ordered PbSe0.5Te0.5 in P4/nmm, #129 by LDA (remark: without LO-TO splitting) -> ω_max(Γ) 126 1/cm